| Compound | Case | Theory | Remark | Ti 2p3/2 BE shift from the substrate signal [eV] | Initial-state term of ΔE_B(Ti 2p3/2) relative to the substrate line [eV] | Core-hole screening contribution to the Ti 2p3/2 BE shift relative to the substrate signal [eV] |
|---|---|---|---|---|---|---|
| bare C54-TiSi2(001) | surface Ti atom (bonded to 8 Si, and to F of the adsorbate; 0.1 Å above the adsorbate-free surface's top heavy atom; one of 2 alike) beside intact adsorbed BF3, coverage 0.64 per nm² | r²SCAN ΔSCF on r²SCAN+rVV10 geometries | its lab check passed, but had no case like this; the thin slab distorts; the surface is metastable, as it has a lower form | 0.78 | 1.17 | -0.39 |